an Al vacancy near the interface of pseudomorphic Al0.5Ga0.5N on GaN(0001), 4.1 Å into the Al0.5Ga0.5N from interface 1, the Ga face, (0001), of GaN against Al0.5Ga0.5N, at a site bonded to 4 N
functional: TASK
remark: one site in one model; shallow levels aren't counted; the defect moves or rebonds away from this site
stable charge with the Fermi level at the VBM of GaN: 3 e
stable charge with the Fermi level at the CBM of GaN: -3 e